First-principles data

Crystal  System  Method  Remark  Result
isolated system of one neutral copper atom and one neutral barium atom  lowest electronic state found, head-on collision, by centre-of-mass energy  scalar-relativistic LDA  not checked against measurements  turning-point distance for a collision energy of 1 eV 1.912 angstrom; turning-point distance for a collision energy of 3 eV 1.794 angstrom; turning-point distance for a collision energy of 10 eV 1.587 angstrom; turning-point distance for a collision energy of 30 eV 1.358 angstrom; turning-point distance for a collision energy of 100 eV 1.093 angstrom; turning-point distance for a collision energy of 300 eV 0.871 angstrom
an isolated pair of neutral Co and Sr atoms  lowest electronic state found, head-on collision, by centre-of-mass energy  scalar-relativistic PBE0  not checked against measurements  turning-point distance for a collision energy of 1000 eV 0.587 angstrom; turning-point distance for a collision energy of 3000 eV 0.4074 angstrom
isolated system of one neutral fluorine atom and one neutral lanthanum atom  lowest electronic state found, head-on collision, by centre-of-mass energy  scalar-relativistic PBE0  not checked against measurements  turning-point distance for a collision energy of 1 eV 1.455 angstrom; turning-point distance for a collision energy of 3 eV 1.411 angstrom; turning-point distance for a collision energy of 10 eV 1.301 angstrom; turning-point distance for a collision energy of 30 eV 1.138 angstrom; turning-point distance for a collision energy of 100 eV 0.927 angstrom; turning-point distance for a collision energy of 300 eV 0.721 angstrom
isolated system of one neutral lithium atom and one neutral indium atom  lowest electronic state found, head-on collision, by centre-of-mass energy  scalar-relativistic Hartree-Fock  not checked against measurements  turning-point distance for a collision energy of 1000 eV 0.3303 angstrom; turning-point distance for a collision energy of 3000 eV 0.1976 angstrom
isolated system of one neutral boron atom and one neutral manganese atom  lowest electronic state found, head-on collision, by centre-of-mass energy  scalar-relativistic MP2  not checked against measurements; far from CCSD(T), as second order isn't enough  turning-point distance for a collision energy of 1 eV 1.332 angstrom
isolated system of one neutral silicon atom and one neutral cadmium atom  lowest electronic state found, head-on collision, by centre-of-mass energy  scalar-relativistic r2SCAN  not checked against measurements  turning-point distance for a collision energy of 1000 eV 0.539 angstrom; turning-point distance for a collision energy of 3000 eV 0.3666 angstrom
an isolated pair of neutral Be and Mo atoms  lowest electronic state found, head-on collision, by centre-of-mass energy  scalar-relativistic LDA  not checked against measurements  turning-point distance for a collision energy of 1000 eV 0.3522 angstrom; turning-point distance for a collision energy of 3000 eV 0.2108 angstrom
isolated system of one neutral germanium atom and one neutral barium atom  lowest electronic state found, head-on collision, by centre-of-mass energy  scalar-relativistic ωB97M-V  not checked against measurements  turning-point distance for a collision energy of 1000 eV 0.668 angstrom; turning-point distance for a collision energy of 3000 eV 0.4715 angstrom
isolated system of one neutral aluminum atom and one neutral rhodium atom  lowest electronic state found, head-on collision, by centre-of-mass energy  scalar-relativistic r2SCAN  not checked against measurements  turning-point distance for a collision energy of 1000 eV 0.517 angstrom; turning-point distance for a collision energy of 3000 eV 0.348 angstrom
an isolated pair of neutral Li and C atoms  lowest electronic state found, head-on collision, by centre-of-mass energy  scalar-relativistic MP2  not checked against measurements  turning-point distance for a collision energy of 1000 eV 0.1349 angstrom; turning-point distance for a collision energy of 3000 eV 0.0615 angstrom
an isolated pair of neutral N and Sc atoms  lowest electronic state found, head-on collision, by centre-of-mass energy  scalar-relativistic MP2  not checked against measurements; less sure, as one determinant describes the pair poorly  turning-point distance for a collision energy of 30 eV 0.927 angstrom
isolated system of one neutral potassium atom and one neutral platinum atom  lowest electronic state found, head-on collision, by centre-of-mass energy  scalar-relativistic LDA  not checked against measurements  turning-point distance for a collision energy of 300 eV 0.848 angstrom; turning-point distance for a collision energy of 1000 eV 0.620 angstrom; turning-point distance for a collision energy of 3000 eV 0.4383 angstrom
isolated system of one neutral manganese atom and one neutral iodine atom  lowest electronic state found, head-on collision, by centre-of-mass energy  scalar-relativistic Hartree-Fock  not checked against measurements  turning-point distance for a collision energy of 1000 eV 0.621 angstrom; turning-point distance for a collision energy of 3000 eV 0.443 angstrom
isolated system of one neutral chromium atom and one neutral arsenic atom  lowest electronic state found, head-on collision, by centre-of-mass energy  scalar-relativistic CCSD(T)  not checked against measurements; less sure, as one determinant describes the pair poorly  turning-point distance for a collision energy of 10 eV 1.497 angstrom
an isolated pair of neutral Pd and W atoms  lowest electronic state found, head-on collision, by centre-of-mass energy  scalar-relativistic ωB97M-V  not checked against measurements  turning-point distance for a collision energy of 300 eV 0.953 angstrom; turning-point distance for a collision energy of 1000 eV 0.725 angstrom; turning-point distance for a collision energy of 3000 eV 0.534 angstrom
isolated system of one neutral neon atom and one neutral cadmium atom  lowest electronic state found, head-on collision, by centre-of-mass energy  scalar-relativistic LDA  not checked against measurements  turning-point distance for a collision energy of 1 eV 2.038 angstrom; turning-point distance for a collision energy of 3 eV 1.761 angstrom; turning-point distance for a collision energy of 10 eV 1.475 angstrom; turning-point distance for a collision energy of 30 eV 1.229 angstrom; turning-point distance for a collision energy of 100 eV 0.958 angstrom; turning-point distance for a collision energy of 300 eV 0.711 angstrom
isolated system of one neutral silicon atom and one neutral argon atom  lowest electronic state found, head-on collision, by centre-of-mass energy  scalar-relativistic MP2  not checked against measurements  turning-point distance for a collision energy of 1 eV 2.122 angstrom; turning-point distance for a collision energy of 3 eV 1.821 angstrom; turning-point distance for a collision energy of 10 eV 1.507 angstrom; turning-point distance for a collision energy of 30 eV 1.239 angstrom; turning-point distance for a collision energy of 100 eV 0.942 angstrom; turning-point distance for a collision energy of 300 eV 0.651 angstrom
isolated system of one neutral lithium atom and one neutral iron atom  lowest electronic state found, head-on collision, by centre-of-mass energy  scalar-relativistic Hartree-Fock  not checked against measurements  turning-point distance for a collision energy of 3000 eV 0.1493 angstrom
isolated system of one neutral calcium atom and one neutral platinum atom  lowest electronic state found, head-on collision, by centre-of-mass energy  scalar-relativistic MP2  not checked against measurements; lacks spin-orbit coupling, which matters here  turning-point distance for a collision energy of 1 eV 1.704 angstrom; turning-point distance for a collision energy of 3 eV 1.642 angstrom; turning-point distance for a collision energy of 10 eV 1.506 angstrom; turning-point distance for a collision energy of 30 eV 1.321 angstrom; turning-point distance for a collision energy of 100 eV 1.077 angstrom
an isolated pair of neutral Mn and Sn atoms  lowest electronic state found, head-on collision, by centre-of-mass energy  scalar-relativistic MP2  not checked against measurements  turning-point distance for a collision energy of 1 eV 2.092 angstrom; turning-point distance for a collision energy of 3 eV 1.936 angstrom; turning-point distance for a collision energy of 10 eV 1.683 angstrom; turning-point distance for a collision energy of 30 eV 1.412 angstrom
isolated system of one neutral oxygen atom and one neutral cesium atom  lowest electronic state found, head-on collision, by centre-of-mass energy  scalar-relativistic Hartree-Fock  not checked against measurements  turning-point distance for a collision energy of 1000 eV 0.4781 angstrom; turning-point distance for a collision energy of 3000 eV 0.3112 angstrom
an isolated pair of neutral Cr and Cu atoms  lowest electronic state found, head-on collision, by centre-of-mass energy  scalar-relativistic ωB97M-V  not checked against measurements  turning-point distance for a collision energy of 1000 eV 0.520 angstrom; turning-point distance for a collision energy of 3000 eV 0.3648 angstrom
an isolated pair of neutral K and Ca atoms  lowest electronic state found, head-on collision, by centre-of-mass energy  scalar-relativistic r2SCAN  not checked against measurements  turning-point distance for a collision energy of 1 eV 2.670 angstrom; turning-point distance for a collision energy of 3 eV 2.149 angstrom; turning-point distance for a collision energy of 10 eV 1.699 angstrom; turning-point distance for a collision energy of 30 eV 1.346 angstrom; turning-point distance for a collision energy of 100 eV 0.981 angstrom; turning-point distance for a collision energy of 300 eV 0.726 angstrom
isolated system of one neutral potassium atom and one neutral ruthenium atom  lowest electronic state found, head-on collision, by centre-of-mass energy  scalar-relativistic CCSD(T)  not checked against measurements  turning-point distance for a collision energy of 1 eV 2.020 angstrom; turning-point distance for a collision energy of 10 eV 1.544 angstrom; turning-point distance for a collision energy of 30 eV 1.308 angstrom; turning-point distance for a collision energy of 100 eV 1.030 angstrom; turning-point distance for a collision energy of 300 eV 0.804 angstrom; turning-point distance for a collision energy of 1000 eV 0.571 angstrom
isolated system of one neutral boron atom and one neutral iron atom  lowest electronic state found, head-on collision, by centre-of-mass energy  scalar-relativistic r2SCAN  not checked against measurements  turning-point distance for a collision energy of 1 eV 1.261 angstrom; turning-point distance for a collision energy of 3 eV 1.189 angstrom; turning-point distance for a collision energy of 10 eV 1.049 angstrom; turning-point distance for a collision energy of 30 eV 0.879 angstrom; turning-point distance for a collision energy of 100 eV 0.676 angstrom; turning-point distance for a collision energy of 300 eV 0.4956 angstrom
isolated system of one neutral lutetium atom and one neutral hafnium atom  lowest electronic state found, head-on collision, by centre-of-mass energy  scalar-relativistic r2SCAN  not checked against measurements; lacks spin-orbit coupling, which matters here  turning-point distance for a collision energy of 1 eV 2.024 angstrom; turning-point distance for a collision energy of 3 eV 1.893 angstrom; turning-point distance for a collision energy of 10 eV 1.680 angstrom; turning-point distance for a collision energy of 30 eV 1.451 angstrom; turning-point distance for a collision energy of 100 eV 1.190 angstrom
isolated system of one neutral scandium atom and one neutral silver atom  lowest electronic state found, head-on collision, by centre-of-mass energy  scalar-relativistic CCSD(T)  not checked against measurements  turning-point distance for a collision energy of 1000 eV 0.596 angstrom; turning-point distance for a collision energy of 3000 eV 0.4081 angstrom
an isolated pair of neutral B and Ge atoms  lowest electronic state found, head-on collision, by centre-of-mass energy  scalar-relativistic ωB97M-V  not checked against measurements  turning-point distance for a collision energy of 1000 eV 0.3389 angstrom; turning-point distance for a collision energy of 3000 eV 0.2055 angstrom
an isolated pair of neutral C and K atoms  lowest electronic state found, head-on collision, by centre-of-mass energy  scalar-relativistic MP2  not checked against measurements  turning-point distance for a collision energy of 1000 eV 0.3175 angstrom; turning-point distance for a collision energy of 3000 eV 0.1883 angstrom
isolated system of one neutral arsenic atom and one neutral tin atom  lowest electronic state found, head-on collision, by centre-of-mass energy  scalar-relativistic CCSD(T)  not checked against measurements  turning-point distance for a collision energy of 1 eV 1.880 angstrom; turning-point distance for a collision energy of 3 eV 1.797 angstrom; turning-point distance for a collision energy of 10 eV 1.625 angstrom; turning-point distance for a collision energy of 30 eV 1.403 angstrom; turning-point distance for a collision energy of 100 eV 1.131 angstrom; turning-point distance for a collision energy of 300 eV 0.900 angstrom
an isolated pair of neutral V and Pd atoms  lowest electronic state found, head-on collision, by centre-of-mass energy  scalar-relativistic MP2  not checked against measurements; less sure, as one determinant describes the pair poorly  turning-point distance for a collision energy of 1 eV 1.689 angstrom
isolated system of one neutral barium atom and one neutral osmium atom  lowest electronic state found, head-on collision, by centre-of-mass energy  scalar-relativistic MP2  not checked against measurements  turning-point distance for a collision energy of 1000 eV 0.767 angstrom; turning-point distance for a collision energy of 3000 eV 0.566 angstrom